DFT results

| Crystal | Case | Functional | Remark | Standard deviation over atoms of the initial-state In 1s shift [eV] | Lowest initial-state In 1s binding-energy shift (relative to their mean) [eV] | Highest initial-state In 1s binding-energy shift (relative to their mean) [eV] |
|---|---|---|---|---|---|---|
| a-InGaZnO (In:Ga:Zn = 2:3:1) | 24 In atoms, defect-free, quenched sample 4 | DFT-r2SCAN | not checked against measurements; a learned potential made the glass | 0.19 | -0.33 | 0.30 |
| a-In-Ga-O (cation ratio In:Ga = 1:1) | 36 In atoms, defect-free, quenched sample 7 | DFT-r2SCAN | not checked against measurements; a learned potential made the glass | 0.30 | -0.57 | 0.74 |